Calculated properties

Hf2FeIr2CoGa2 in P-4m2 by MACE-MPA-0 (machine-learned potential) → shear modulus (Hill average) 68.21 GPa, Young's modulus (Hill average) 183.3 GPa, elastic constant C11 311.3 GPa, elastic constant C12 103.4 GPa, elastic constant C13 171.8 GPa, elastic constant C33 242.0 GPa
Al4NiYSi2 in R-3m by DFT-PBEsol → bulk modulus 96 GPa